DFT-r2SCAN predicts that VO2 [I-4m2] has a strongest hopping in the frontier d bands of 0.571 eV, a spread of the frontier d orbitals' levels of 0.17 eV, a width W of the frontier d bands of 2.85 eV and a dimensions in which the strong hoppings join the ions of 2.